With r²SCAN+rVV10, we obtain for monoclinic Nb5O8F7 [No. 12] a largest principal plasma frequency of 3.30 eV.

Calculations on cubic AuPtSr2 [No. 225] with r²SCAN+rVV10 yield a largest principal plasma frequency of 5.30 eV.

Calculations on moncheite (PtTe2) with r²SCAN+D4 yield a largest principal plasma frequency of 4.03 eV, a bulk resistivity times mean free path, ρ_0λ of 20.6 10⁻¹⁶ Ω m², a resistivity times electron mean free path along the axis where the product is smallest of 20.1 10⁻¹⁶ Ω m², a ρλ along the worst axis of 20.8 10⁻¹⁶ Ω m² and an in-plane averaged ω_p of 4.03 eV.

Calculations on Nb3Te4 [P63/m] with r²SCAN+rVV10 yield a largest principal plasma frequency of 2.70 eV.

Calculations on rhombohedral Bi3S4 [No. 166] with r²SCAN+D4 yield a largest principal plasma frequency of 3.54 eV, a bulk resistivity times mean free path, ρ_0λ of 32.3 10⁻¹⁶ Ω m², a resistivity times electron mean free path along the axis where the product is smallest of 22.6 10⁻¹⁶ Ω m² and a ρλ along the worst axis of 232.8 10⁻¹⁶ Ω m².

Calculations on cubic In2PtLi [No. 225] with r²SCAN+rVV10 yield a largest principal plasma frequency of 7.39 eV.

With r²SCAN, we obtain for hexagonal NiP [No. 194] a largest principal plasma frequency of 6.83 eV, a bulk resistivity times mean free path, ρ_0λ of 9.3 10⁻¹⁶ Ω m², a resistivity times electron mean free path along the axis where the product is smallest of 8.3 10⁻¹⁶ Ω m², a ρλ along the worst axis of 9.9 10⁻¹⁶ Ω m², a √⟨v_F²⟩ of 7.64 10⁵ m/s and an intraband plasma frequency for c-axis polarisation of 6.83 eV.

Calculations on trigonal Al3Au2 [No. 164] with r²SCAN+rVV10 yield a largest principal plasma frequency of 7.01 eV.

With r²SCAN+rVV10, we obtain for orthorhombic BiIn2Ba [No. 63] a largest principal plasma frequency of 5.78 eV.

Calculations on rhombohedral Sr2KAs [No. 166] with r²SCAN+rVV10 yield a largest principal plasma frequency of 3.04 eV.

With r²SCAN+rVV10, we obtain for LiIrIn2 [Fm-3m] a largest principal plasma frequency of 7.18 eV.

Calculations on MgCdIn2 [I4/mmm] with r²SCAN+rVV10 yield a largest principal plasma frequency of 9.62 eV.